Simulation summary

At the r2SCAN level, V_O near the SiO<sub>2</sub>/polar-face 4H-SiC interface (model 3) (a-SiO<sub>2</sub>, 0.8 Å from interface 1 with the Si-terminated (0001) face of 4H-SiC) (remark: one site in one model; a metastable level in HSE06; the same calculation in HSE06 missed its lab check) shows a transition level above valence band of 4H-SiC (+2/+1) of 0.16 eV.